Relaxed structures from a DFT study of Si on As's site at the Al core of the 30° Shockley partial in AlAs (F-43m)

They can include metastable forms and reference structures, such as a clean host or a free molecule. Learned potentials proposed many of the starting structures, and made any amorphous part.

The defect in the dipole's cell (Al288As287Si, net moment 1 μB), relaxed in r2SCAN:
576
Lattice="21.4726 -19.6914 0.9582 20.3661 19.6914 -0.876 0 0 16.0645" pbc="T T T"
As 12.513 9.417 -0.377
Al 14.851 10.229 -0.255
Al 28.768 10.236 -0.313
As 17.218 6.141 -0.204
As 24.186 6.132 -0.172
Al 26.497 6.949 -0.229
Al 19.542 6.954 -0.171
As 19.513 9.411 -0.187
As 26.464 9.404 -0.233
Al 21.833 10.225 -0.181
As 14.876 12.689 -0.233
Al 17.205 13.515 -0.157
Al 24.146 13.5 -0.177
As 21.945 2.855 -0.089
Al 17.287 3.687 -0.137
Al 24.255 3.676 -0.115
As 21.833 12.684 -0.148
As 17.269 15.974 -0.071
As 24.169 15.959 -0.102
Al 15.239 0.417 0.039
Al 22.07 0.4 0.033
Al 19.601 16.808 -0.046
As 12.994 -0.46 0.126
Al 26.914 -2.867 0.229
Al 13.015 -2.923 0.28
As 29.335 -6.962 0.384
As 31.687 -3.619 0.369
Al 10.743 -6.308 0.464
Al 31.662 -6.092 0.474
As 10.778 -3.896 0.47
As 8.401 -7.013 0.593
Al 6.101 -2.9 0.71
Al 34.048 -2.804 0.812
As 6.15 -0.427 0.85
Al 3.909 0.444 0.955
As 41.277 -0.421 1.06
Al 38.969 0.403 1.12
Si 34.244 -0.41 1.176
As 4.236 2.887 1.204
Al 6.595 3.687 1.271
As 6.654 6.147 1.373
Al 34.577 3.752 1.468
As 34.589 6.204 1.509
Al 8.999 6.934 1.554
Al 11.347 10.264 1.61
As 11.441 2.819 1.665
As 32.249 3.048 1.675
As 13.707 6.139 1.709
Al 29.953 7.011 1.658
As 29.938 9.456 1.677
As 9.597 -0.614 1.756
Al 13.764 3.681 1.785
Al 27.714 3.69 1.831
As 20.707 6.134 1.845
As 27.661 6.149 1.775
Al 23.024 6.949 1.835
Al 16.04 6.955 1.791
As 16.023 9.413 1.766
As 22.992 9.406 1.823
Al 18.35 10.231 1.82
Al 25.306 10.22 1.783
As 25.298 12.676 1.814
As 18.458 2.861 1.894
As 25.416 2.859 1.9
Al 20.776 3.678 1.906
As 18.363 12.691 1.852
Al 20.685 13.511 1.871
Al 23.056 16.804 1.933
As 23.257 -0.422 2.044
As 30.104 -0.41 2.013
Al 25.561 0.403 2.012
Al 32.288 0.647 2.037
As 20.738 15.971 1.954
As 16.305 -0.415 2.102
Al 11.787 0.405 2.054
Al 18.609 0.409 2.056
As 18.762 -16.819 2.201
Al 21.073 -15.988 2.165
As 21.145 -13.526 2.245
As 21.081 -3.691 2.182
Al 16.438 -2.871 2.21
Al 23.398 -2.877 2.186
Al 16.532 -12.686 2.304
Al 23.467 -12.707 2.254
As 16.533 -10.23 2.331
As 23.492 -10.245 2.282
Al 18.847 -9.419 2.285
Al 25.819 -9.43 2.326
As 18.823 -6.961 2.268
As 25.813 -6.968 2.298
Al 14.181 -6.165 2.35
Al 21.14 -6.148 2.251
As 14.14 -3.705 2.308
As 28.106 -3.684 2.277
Al 30.439 -2.842 2.31
Al 28.143 -6.147 2.367
Al 9.563 -3.015 2.396
As 30.495 -10.28 2.469
Al 11.895 -9.449 2.463
As 11.88 -7.001 2.496
As 32.841 -6.952 2.512
Al 7.239 -6.205 2.612
Al 35.19 -6.168 2.73
As 7.254 -3.754 2.667
Al 7.5 0.416 2.736
As 35.242 -3.72 2.801
Al 37.584 -2.883 2.904
As 2.842 -0.422 2.972
Al 0.548 0.418 3.028
As 37.818 -0.429 3.117
Al 35.503 0.38 3.117
As 7.819 2.825 3.265
As 35.685 2.863 3.44
Al 33.437 7 3.536
Al 10.188 3.592 3.606
As 10.182 6.075 3.592
As 12.514 9.414 3.641
Al 31.111 3.844 3.682
As 31.101 6.271 3.669
Al 12.512 6.94 3.695
Al 28.778 10.247 3.7
As 14.944 2.857 3.833
As 28.865 2.878 3.841
As 17.213 6.132 3.814
As 24.19 6.137 3.842
Al 19.538 6.95 3.847
Al 26.499 6.962 3.787
As 19.515 9.409 3.829
As 26.47 9.418 3.782
Al 14.85 10.228 3.766
Al 21.836 10.228 3.835
As 14.872 12.689 3.792
Al 24.162 13.51 3.838
As 21.946 2.858 3.924
Al 17.277 3.675 3.884
Al 24.252 3.679 3.9
As 21.846 12.689 3.867
Al 17.202 13.512 3.864
As 24.218 15.975 3.911
Al 22.093 0.403 4.04
Al 28.955 0.411 4.003
As 17.258 15.971 3.952
Al 19.588 16.804 3.975
As 19.795 -0.42 4.057
As 26.673 -0.425 4.063
Al 15.084 0.41 4.077
As 22.223 -16.811 4.168
Al 17.612 -15.988 4.224
Al 24.552 -15.983 4.178
As 17.608 -3.695 4.214
As 24.575 -3.697 4.217
Al 19.914 -2.874 4.181
As 12.747 -0.428 4.19
As 17.673 -13.523 4.297
As 24.627 -13.523 4.265
Al 19.987 -12.703 4.26
Al 26.96 -12.708 4.33
As 20.003 -10.241 4.29
As 26.995 -10.243 4.347
Al 22.323 -9.426 4.287
As 15.354 -6.973 4.342
As 22.306 -6.966 4.268
Al 17.663 -6.152 4.278
Al 24.631 -6.155 4.292
Al 12.957 -2.882 4.301
Al 26.899 -2.875 4.251
As 13.069 -10.25 4.44
Al 15.376 -9.427 4.351
As 29.344 -6.95 4.4
As 31.705 -3.601 4.386
Al 29.331 -9.426 4.452
Al 10.688 -6.147 4.488
Al 31.677 -6.09 4.487
As 10.645 -3.656 4.5
As 8.394 -6.991 4.608
Al 6.173 -2.898 4.721
Al 34.083 -2.86 4.797
As 6.438 -0.432 4.816
Al 4.095 0.413 4.941
Al 32.241 0.669 5.049
As 41.216 -0.424 5.093
As 34.388 -0.425 5.187
Al 38.919 0.412 5.152
As 4.268 2.871 5.212
Al 6.614 3.677 5.27
As 6.664 6.141 5.377
Al 34.589 3.76 5.458
As 34.59 6.206 5.528
As 32.277 3.019 5.645
Al 9.005 6.936 5.563
Al 11.349 10.267 5.625
As 11.397 2.79 5.706
As 13.696 6.12 5.73
Al 29.944 7.024 5.695
As 29.934 9.466 5.699
Al 13.741 3.655 5.811
Al 27.698 3.699 5.837
As 27.653 6.156 5.792
Al 16.032 6.943 5.808
As 16.021 9.403 5.782
As 22.991 9.403 5.84
Al 18.349 10.225 5.835
Al 25.305 10.215 5.802
As 25.293 12.67 5.836
As 18.464 2.86 5.908
As 25.403 2.86 5.917
Al 20.78 3.677 5.923
As 20.709 6.133 5.861
Al 23.025 6.947 5.851
As 18.368 12.685 5.866
Al 20.69 13.509 5.883
Al 23.064 16.808 5.935
As 30.234 -0.381 5.987
Al 18.624 0.408 6.04
As 20.747 15.969 5.96
As 16.326 -0.421 6.055
As 23.226 -0.426 6.074
Al 25.519 0.404 6.052
As 18.75 -16.816 6.221
Al 21.066 -15.985 6.184
As 21.076 -3.694 6.205
Al 16.439 -2.877 6.21
Al 23.392 -2.88 6.207
As 21.14 -13.523 6.262
Al 16.534 -12.686 6.32
Al 23.462 -12.7 6.271
As 23.492 -10.239 6.298
Al 18.846 -9.42 6.304
Al 25.821 -9.425 6.344
As 18.82 -6.963 6.29
As 25.819 -6.962 6.314
Al 14.185 -6.17 6.35
Al 21.137 -6.151 6.271
As 14.141 -3.713 6.285
As 28.12 -3.672 6.291
Al 30.454 -2.824 6.328
Al 11.658 0.391 6.273
As 16.531 -10.231 6.353
Al 11.894 -9.453 6.448
As 11.882 -7.006 6.442
Al 28.151 -6.138 6.385
As 30.498 -10.278 6.482
As 32.839 -6.946 6.532
Al 7.234 -6.217 6.641
Al 9.536 -3.011 6.633
Al 35.181 -6.151 6.745
As 7.231 -3.771 6.722
As 35.222 -3.685 6.839
Al 37.577 -2.877 6.925
As 2.874 -0.416 6.917
Al 0.575 0.419 6.996
Al 7.369 0.441 6.958
As 37.738 -0.414 7.149
As 9.541 -0.605 7.256
Al 35.431 0.443 7.269
As 7.781 2.861 7.302
As 35.657 2.897 7.465
Al 10.166 3.611 7.636
As 10.174 6.089 7.61
Al 33.427 7.007 7.555
Al 31.112 3.761 7.682
As 31.111 6.212 7.67
Al 12.509 6.945 7.711
As 12.514 9.419 7.657
Al 28.767 10.237 7.723
As 14.967 2.859 7.846
As 28.847 2.887 7.842
As 17.219 6.139 7.829
Al 26.494 6.95 7.811
As 19.515 9.409 7.847
As 26.463 9.406 7.802
Al 14.851 10.233 7.776
As 14.876 12.697 7.797
As 21.944 2.855 7.946
Al 17.288 3.686 7.897
Al 24.253 3.676 7.925
As 24.184 6.132 7.863
Al 19.543 6.952 7.863
Al 21.835 10.224 7.852
As 21.835 12.682 7.886
Al 17.209 13.513 7.874
Al 24.148 13.499 7.856
As 24.171 15.958 7.931
As 26.718 -0.415 8.047
Al 29.012 0.44 7.958
As 17.273 15.973 7.958
Al 19.606 16.807 7.984
As 19.758 -0.417 8.083
Al 15.24 0.417 8.072
Al 22.066 0.399 8.07
As 22.232 -16.811 8.175
Al 17.607 -15.989 8.246
Al 24.561 -15.984 8.182
As 17.589 -3.69 8.232
As 24.582 -3.693 8.231
Al 19.9 -2.872 8.199
As 12.995 -0.46 8.159
As 17.669 -13.525 8.316
As 24.63 -13.524 8.272
Al 19.984 -12.705 8.278
Al 26.965 -12.718 8.339
As 20.004 -10.243 8.307
Al 22.324 -9.426 8.304
As 22.311 -6.967 8.283
Al 24.634 -6.152 8.308
Al 17.651 -6.149 8.296
Al 13.015 -2.923 8.313
Al 26.906 -2.867 8.265
As 26.997 -10.251 8.361
Al 15.364 -9.424 8.368
As 15.337 -6.966 8.361
As 29.341 -6.954 8.418
As 31.692 -3.602 8.41
As 13.048 -10.229 8.457
Al 29.331 -9.43 8.468
Al 10.743 -6.307 8.497
Al 31.672 -6.088 8.508
As 10.778 -3.896 8.502
As 8.401 -7.012 8.627
Al 6.102 -2.9 8.743
Al 34.051 -2.818 8.848
As 6.153 -0.427 8.882
Al 3.913 0.444 8.987
As 41.269 -0.42 9.084
Al 38.963 0.41 9.141
As 34.2 -0.371 9.233
As 4.239 2.888 9.237
Al 6.597 3.688 9.304
As 6.655 6.148 9.405
Al 34.547 3.753 9.506
As 34.584 6.202 9.542
Al 9 6.936 9.587
Al 11.348 10.266 9.642
As 11.441 2.82 9.697
As 32.239 3.019 9.673
As 13.708 6.139 9.741
Al 29.955 7.005 9.696
As 29.939 9.452 9.71
As 9.598 -0.614 9.789
Al 13.764 3.681 9.817
As 27.663 6.144 9.81
Al 16.04 6.955 9.822
As 16.023 9.414 9.795
Al 25.306 10.22 9.819
As 25.298 12.676 9.848
As 18.459 2.86 9.928
As 25.421 2.857 9.936
Al 20.777 3.677 9.942
Al 27.723 3.683 9.878
As 20.708 6.133 9.879
Al 23.025 6.949 9.871
As 22.992 9.406 9.857
Al 18.35 10.232 9.851
As 18.364 12.691 9.885
Al 20.686 13.511 9.902
As 30.082 -0.434 9.976
As 20.738 15.971 9.986
Al 23.057 16.804 9.965
As 16.307 -0.415 10.136
As 23.256 -0.423 10.079
Al 11.787 0.405 10.086
Al 18.611 0.408 10.092
Al 25.561 0.401 10.055
As 18.757 -16.818 10.232
Al 21.073 -15.988 10.196
As 21.079 -3.692 10.214
Al 16.439 -2.872 10.243
Al 23.396 -2.878 10.22
As 21.142 -13.527 10.276
Al 16.528 -12.689 10.338
Al 23.465 -12.708 10.286
As 23.49 -10.247 10.314
Al 18.845 -9.421 10.317
As 18.822 -6.963 10.3
As 25.811 -6.972 10.33
Al 21.139 -6.149 10.283
As 14.14 -3.706 10.34
As 28.097 -3.693 10.309
Al 30.422 -2.84 10.35
Al 32.216 0.666 10.344
As 16.531 -10.233 10.363
Al 25.818 -9.433 10.358
Al 14.181 -6.165 10.382
Al 28.14 -6.151 10.402
Al 9.564 -3.015 10.429
As 30.496 -10.277 10.501
Al 11.893 -9.449 10.496
As 11.879 -7.001 10.528
As 32.841 -6.947 10.547
Al 7.239 -6.205 10.646
As 7.254 -3.754 10.701
Al 35.186 -6.157 10.755
As 35.24 -3.697 10.836
Al 7.501 0.416 10.769
Al 37.594 -2.884 10.935
As 2.841 -0.422 11
As 37.822 -0.429 11.132
Al 0.547 0.42 11.054
Al 35.519 0.373 11.219
As 7.82 2.825 11.297
As 35.667 2.857 11.468
Al 10.188 3.593 11.638
As 10.182 6.076 11.623
Al 33.433 7.001 11.571
Al 31.149 3.819 11.722
As 31.105 6.254 11.699
Al 12.511 6.941 11.727
As 12.513 9.415 11.673
Al 28.78 10.244 11.734
As 17.212 6.133 11.845
Al 26.504 6.958 11.822
As 26.472 9.415 11.816
Al 14.849 10.232 11.792
As 14.87 12.693 11.814
As 14.944 2.857 11.865
As 28.893 2.857 11.87
Al 17.276 3.676 11.916
Al 24.259 3.677 11.937
As 24.193 6.135 11.876
Al 19.538 6.951 11.879
As 19.514 9.41 11.862
Al 21.835 10.229 11.868
As 21.845 12.69 11.9
Al 17.2 13.514 11.895
Al 24.161 13.511 11.871
As 24.216 15.976 11.944
Al 29.003 0.379 12.028
As 21.951 2.857 11.959
As 17.255 15.974 11.988
Al 19.585 16.804 12.006
As 19.8 -0.419 12.092
As 26.697 -0.424 12.093
Al 15.084 0.41 12.11
Al 22.1 0.403 12.078
As 22.222 -16.81 12.197
Al 24.552 -15.983 12.209
As 17.609 -3.695 12.247
As 24.575 -3.698 12.249
Al 19.915 -2.874 12.215
As 12.747 -0.428 12.223
Al 17.602 -15.994 12.257
As 17.669 -13.528 12.33
As 24.627 -13.523 12.297
Al 19.983 -12.706 12.293
As 20.001 -10.244 12.322
Al 22.321 -9.427 12.319
As 22.306 -6.968 12.299
Al 17.663 -6.152 12.311
Al 24.63 -6.156 12.325
Al 12.957 -2.882 12.333
Al 26.898 -2.873 12.286
Al 26.96 -12.708 12.362
As 26.996 -10.243 12.379
Al 15.376 -9.427 12.383
As 15.354 -6.973 12.374
As 29.346 -6.949 12.433
As 31.709 -3.59 12.418
As 13.069 -10.249 12.472
Al 29.331 -9.425 12.485
Al 10.688 -6.148 12.521
Al 31.677 -6.079 12.523
As 10.645 -3.657 12.533
As 8.394 -6.994 12.641
Al 6.172 -2.898 12.754
As 6.435 -0.432 12.848
Al 34.095 -2.849 12.857
Al 32.302 0.658 12.942
Al 4.091 0.413 12.972
As 41.219 -0.423 13.116
Al 38.923 0.412 13.188
As 4.266 2.87 13.243
As 34.448 -0.443 13.26
Al 6.613 3.676 13.302
As 6.663 6.14 13.409
Al 34.58 3.762 13.507
As 34.594 6.21 13.557
Al 9.004 6.935 13.596
As 11.396 2.79 13.738
As 32.293 2.995 13.7
Al 29.952 7.014 13.724
As 29.937 9.458 13.731
Al 11.346 10.267 13.656
Al 13.74 3.656 13.843
As 13.695 6.12 13.762
As 27.661 6.146 13.823
Al 16.031 6.945 13.838
As 16.019 9.406 13.811
Al 25.305 10.215 13.833
As 18.464 2.861 13.94
As 25.419 2.857 13.95
Al 27.721 3.685 13.862
As 20.709 6.134 13.892
Al 23.026 6.948 13.882
As 22.991 9.404 13.872
Al 18.347 10.227 13.866
As 18.364 12.687 13.898
As 25.293 12.67 13.868
Al 20.686 13.511 13.915
As 30.293 -0.368 14.027
Al 20.78 3.678 13.954
As 20.743 15.971 13.993
Al 23.061 16.809 13.967
As 16.327 -0.421 14.087
As 23.244 -0.424 14.11
Al 18.624 0.409 14.073
Al 25.546 0.401 14.085
As 18.749 -16.814 14.25
Al 21.064 -15.985 14.214
As 21.079 -3.692 14.238
Al 16.439 -2.876 14.242
Al 23.396 -2.878 14.239
As 21.14 -13.523 14.293
Al 23.461 -12.7 14.303
As 23.492 -10.239 14.33
Al 18.847 -9.418 14.336
As 18.822 -6.961 14.322
As 25.819 -6.962 14.346
Al 21.139 -6.149 14.303
As 14.141 -3.713 14.317
As 28.123 -3.671 14.319
Al 11.656 0.391 14.305
Al 16.536 -12.684 14.354
As 16.534 -10.228 14.385
Al 25.821 -9.425 14.376
Al 14.185 -6.17 14.382
Al 28.15 -6.136 14.416
Al 30.457 -2.808 14.364
As 30.496 -10.28 14.515
Al 11.895 -9.453 14.48
As 11.882 -7.007 14.475
As 32.836 -6.949 14.563
Al 7.234 -6.217 14.673
Al 9.535 -3.011 14.666
Al 35.182 -6.162 14.777
As 7.231 -3.771 14.754
As 35.225 -3.714 14.878
As 2.87 -0.415 14.949
Al 37.567 -2.87 14.963
Al 0.569 0.419 15.029
Al 7.366 0.441 14.991
As 37.772 -0.412 15.184
As 9.54 -0.605 15.288
Al 35.459 0.438 15.338
As 7.78 2.86 15.334
As 35.682 2.907 15.489
As 10.173 6.088 15.642
Al 33.432 7.008 15.585
Al 10.165 3.61 15.668
Al 31.133 3.76 15.711
As 31.118 6.211 15.707
Al 12.508 6.944 15.743
As 14.967 2.859 15.877
As 28.864 2.886 15.88
Al 29.058 0.439 15.988
As 19.761 -0.416 16.114
As 26.753 -0.413 16.089
As 22.229 -16.812 16.206
Al 24.558 -15.986 16.214
Al 19.902 -2.871 16.231
Al 17.616 -15.977 16.28
As 17.678 -13.515 16.349
As 24.629 -13.526 16.304
Al 19.99 -12.698 16.311
As 20.008 -10.238 16.339
Al 22.327 -9.422 16.337
As 22.314 -6.963 16.316
Al 17.652 -6.147 16.328
Al 24.638 -6.149 16.34
As 17.591 -3.689 16.265
As 24.588 -3.69 16.263
Al 26.963 -12.721 16.371
As 26.993 -10.254 16.393
Al 15.366 -9.422 16.4
As 15.339 -6.964 16.393
As 13.05 -10.228 16.489
Al 29.327 -9.435 16.5
